We ran SOGGA on neutral C at an interstitial site (C_i) in Ti3W5 [C2/m] (24-site supercell) and found that its electronic density of states near the Fermi level (within about 0.4 eV) is 0.844 states/eV per atom.